Calculated properties

| Crystal | Space group | System | Functional | Remark | Result |
|---|---|---|---|---|---|
| alpha-quartz SiO2 | P3221 | interstitial Fe, charge +2, spin 2, about C1 symmetry, nucleus: Si with 4 O at 1.58 to 1.67 Å, 2.85 Å from the atom with the most spin, mean of 2 alike | PBEsol on HSE06 geometries | - | N↑ − N↓ in the atom's Voronoi cell 0.002 electrons |
| monoclinic HfO₂ | - | Fe at an interstitial site, charge 0, spin 1, about C1 symmetry, nucleus: Hf with 7 O at 2.10 to 2.24 Å and 1 Fe at 2.73 Å, 2.73 Å from the atom with the most spin | r2SCAN on HSE06 geometries | - | N↑ − N↓ in the atom's Voronoi cell -0.102 electrons |
| beta-Si₃N₄ | - | N vacancy defect, charge +2, spin 1/2, on the N site with 3 Si at a mean 1.73 Å, about Cs symmetry, nucleus: Si with 3 N at 1.68 Å, 3.49 Å from the atom with the most spin | PBEsol on HSE06 geometries | this charge is never the stable one | N↑ − N↓ in the atom's Voronoi cell 0.193 electrons |
| 3C-SiC | F-43m | vacancy of C next to a vacancy of Si, 3C polytype, charge 0, spin 1, about C3v symmetry, nucleus: C with 3 Si at 1.83 Å, with the most spin, mean of 3 alike | r2SCAN on HSE06 geometries | - | N↑ − N↓ in the atom's Voronoi cell 0.527 electrons |
| diamond cubic Si | - | Cu substitutional, charge -2, spin 1/2, about Cs symmetry, nucleus: Si with 1 Cu at 2.27 Å and 3 Si at 2.33 to 2.37 Å, 3.61 Å from the atom with the most spin, mean of 2 alike | HSE06 hybrid DFT | - | N↑ − N↓ in the atom's Voronoi cell 0.070 electrons; spin-up minus spin-down s occupation in the atom's PAW sphere 0.006 electrons; spin-up minus spin-down p occupation in the atom's PAW sphere 0.023 electrons; atomic d spin population ρ_d (PAW sphere) 0.002 electrons |
| hexagonal La₂O₃ | P-3m1 | F substitutional on O, charge 0, spin 1/2, on the O site with 6 La at a mean 2.73 Å, about C3v symmetry, nucleus: La with 6 O at 2.33 to 2.79 Å and 1 F at 2.79 Å, 3.73 Å from the atom with the most spin, mean of 3 alike | HSE06 hybrid DFT | this charge is never the stable one; the defect's images may have set the spin's place | N↑ − N↓ in the atom's Voronoi cell 0.051 electrons; spin-up minus spin-down p occupation in the atom's PAW sphere 0.002 electrons; atomic d spin population ρ_d (PAW sphere) 0.022 electrons; f component of the site's PAW-sphere spin magnetisation 0.008 electrons |
| wurtzite GaN | - | Si substitutional on N, charge 0, spin 1/2, about C1 symmetry, nucleus: Si with 4 Ga at 2.22 to 2.31 Å, part of the defect and with the most spin | r2SCAN on HSE06 geometries | - | N↑ − N↓ in the atom's Voronoi cell 0.389 electrons |
| zinc-blende GaAs | F-43m | vacancy of As next to interstitial H, charge +1, spin 1/2, about Cs symmetry, nucleus: Ga with 4 As at 2.45 to 2.46 Å, 4.08 Å from the atom with the most spin | r2SCAN on HSE06 geometries | this charge is never the stable one | N↑ − N↓ in the atom's Voronoi cell 0.027 electrons |
| zinc blende Si₀.₅Ge₀.₅ | - | Cu substitutional on Si, an ordered alloy, charge -2, spin 1/2, about Cs symmetry, nucleus: Ge with 4 Si at 2.40 to 2.41 Å, 3.99 Å from the atom with the most spin, mean of 2 alike | PBEsol on HSE06 geometries | - | N↑ − N↓ in the atom's Voronoi cell 0.024 electrons |
| monoclinic ZrO₂ | P2₁/c | O vacancy defect adjacent to a C substitutional on O, charge -1, spin 1/2, on the O site with 4 Zr at a mean 2.21 Å and the O site with 3 Zr at a mean 2.09 Å, about C1 symmetry, nucleus: Zr with 6 O at 2.10 to 2.30 Å and 1 C at 2.19 Å, 6.19 Å from the atom with the most spin | PBEsol on HSE06 geometries | - | N↑ − N↓ in the atom's Voronoi cell 0.015 electrons |
| α-Al₂O₃ | R-3c | O vacancy defect adjacent to a F substitutional on O, charge 0, spin 1/2, about C1 symmetry, nucleus: Al with 4 O at 1.84 to 1.97 Å and 1 F at 2.07 Å, 2.62 Å from the atom with the most spin | HSE06 hybrid DFT | - | N↑ − N↓ in the atom's Voronoi cell 0.232 electrons; spin-up minus spin-down s occupation in the atom's PAW sphere 0.075 electrons; spin-up minus spin-down p occupation in the atom's PAW sphere 0.057 electrons; atomic d spin population ρ_d (PAW sphere) 0.011 electrons |
| hafnon (HfSiO₄) | - | P substitutional on Si, charge 0, spin 1/2, about C2 symmetry, nucleus: Hf with 8 O at 2.11 to 2.28 Å, 3.72 Å from the atom with the most spin, mean of 2 alike | HSE06 hybrid DFT | this charge is never the stable one | N↑ − N↓ in the atom's Voronoi cell 0.004 electrons; atomic d spin population ρ_d (PAW sphere) 0.004 electrons |
| bixbyite In2O3 | Ia-3 | Fe on In's site, charge 0, spin 5/2, on the In site with 6 O at a mean 2.19 Å, about C2 symmetry, nucleus: In with 6 O at 2.12 to 2.24 Å, 3.35 Å from the atom with the most spin, mean of 2 alike | PBEsol on HSE06 geometries | - | N↑ − N↓ in the atom's Voronoi cell 0.003 electrons |